DFT results

## orthorhombic La7GeP5 (Cmcm, no. 63), element: H
r2SCAN+rVV10 results
average binding energy E_b of H inserted into the lattice voids: 1.16 eV
relative volume change on filling with hydrogen: 0.4 %
hydrogen atoms accommodated per host formula unit: 1